When the IrNb₈(001) surface (space group Fmmm) (13.7 Å thick film) is calculated with HSE06, the computed VBM–CBM gap is 0.00 eV. When a slab model of the (10-11) surface of SrO (about 15 Å thick, with sulfur in place of the outermost oxygen) is calculated with HSE12, the computed VBM–CBM gap is 2.41 eV. We ran HSE06 on LiCl (space group P6₃/mmc) and found that its computed VBM–CBM gap is 7.78 eV. Experiment gives LiCl (NaCl structure, Fm-3m) a band gap of 9.4 eV. We ran HSE12s on the Ga₃Ag₃Ca(010) surface (space group P2₁/m) (8.7 Å thick film) and found that its computed VBM–CBM gap is 0.00 eV. When the (100) surface of K2CaBr4 (space group C2/m) (12.2 Å film) is calculated with LDA, the computed VBM–CBM gap is 4.20 eV. When the (001) surface of InGa2AlS6 (space group C2/c) (9.3 Å film) is calculated with PBEsol, the computed VBM–CBM gap is 1.60 eV. We ran LDA on the (110) surface of MgVO3 (space group Cmcm) (14.0 Å film) and found that its computed VBM–CBM gap is 0.28 eV. When the Al₅Cu₂(101) surface (space group I4/mmm) (8.3 Å thick film) is calculated with GAM, the computed VBM–CBM gap is 0.00 eV. We ran TM on the Cr₃C₂(110) surface (space group Cmcm) (10.7 Å thick film) and found that its computed VBM–CBM gap is 0.00 eV. In experiments on bulk Cr3C2 (Pnma), the band gap is 0 eV (metallic, no gap). We ran r2SCAN on the ZnY₅(110) surface (space group P4/mmm) (7.5 Å thick film) and found that its computed VBM–CBM gap is 0.00 eV. When the TiMgO₃(100) surface (space group P-1) (5.0 Å thick film) is calculated with HSE06, the computed VBM–CBM gap is 5.20 eV. When bulk TiMgO3 (geikielite, R-3) is measured, the band gap is 3.7 eV. We ran HSE06 on the W₂Ti₂CN(100) surface (space group I-4m2) (8.4 Å thick film) and found that its computed VBM–CBM gap is 0.00 eV. We ran HSE06 on the CuAuBa₂(110) surface (space group Fm-3m) (8.2 Å thick film) and found that its computed VBM–CBM gap is 0.00 eV. When the (11-20) surface of Au2GeSb (space group R-3m) (5.9 Å film) is calculated with HISS, the computed VBM–CBM gap is 0.00 eV. When the NiPt₄Co₃(100) surface (space group I4/mmm) (9.4 Å thick film) is calculated with HSE06, the computed VBM–CBM gap is 0.00 eV. When the CrSc₂C₂(001) surface (space group C2/m) (5.5 Å thick film) is calculated with PBEsol+DMFT, the computed VBM–CBM gap is 0.00 eV. When a (110) film of HfPd2Sn (about 9 Å thick, with Zr for the outermost Hf) is calculated with HSE06, the computed VBM–CBM gap is 0.00 eV. We ran HSE06 on AlZn₂SrSi (space group I4mm) and found that its computed VBM–CBM gap is 0.00 eV. We ran HSE12s on Sc4Au2CuGa (space group R-3m) and found that its computed VBM–CBM gap is 0.00 eV. When the (11-20) surface of CuIrS2 (space group R-3m) (14.3 Å film) is calculated with r2SCAN, the computed VBM–CBM gap is 0.42 eV. When the InTlF₃(110) surface (space group C2/m) (16.7 Å thick film) is calculated with HSE06, the computed VBM–CBM gap is 3.33 eV. We ran HSE06 on the Ag₂Pd₃Pt(001) surface (space group P2₁/m) (8.4 Å thick film) and found that its computed VBM–CBM gap is 0.00 eV. When half-Heusler RhHfAs (space group F-43m) is calculated with HSE06, the computed VBM–CBM gap is 1.01 eV. We ran LDA on the PtNa₂S₂(010) surface (space group Immm) (6.6 Å thick film) and found that its computed VBM–CBM gap is 1.27 eV.